Calculated properties

Formula & Case & Method & Remark & Zero-point vibrational energy correction to the activation energy of permeation, with respect to Cl$_{2}$ gas [eV] \\
\hline
additional Cl atom in a-W$_{4}$N & mean value for the set of cells & DFT (r2SCAN) & not checked against measurements; an unconverged hop may be higher; a learned potential made the glass & 0.03 \\